Computed values

| crystal | system | functional | remark | result |
|---|---|---|---|---|
| Te-doped BP (F-43m, 3.12% of P sites substituted, 1.3×10²¹ cm⁻³) | non-SOC calculation, ordered array of neutral impurities, host at its undoped r2SCAN lattice constants | TASK on r2SCAN geometries | not checked against measurements | rms electron–impurity matrix element times supercell volume at momentum transfer 0.69 Å⁻¹, 0.04 eV from the band edge 9 eV Å³ |
| O-doped 3C-SiC (F-43m) with 3.12% of the C sites substituted (1.5×10²¹ cm⁻³) | neutral dopant in a 3m configuration, repeated periodically, cell clamped at the dopant-free r2SCAN lattice, SO coupling ignored | HSE06 on r2SCAN geometries | not checked against measurements; another form is close in energy, and other methods may prefer it | rms electron–impurity matrix element times supercell volume at momentum transfer 1.44 Å⁻¹, 0.00 eV from the band edge 170 eV Å³ |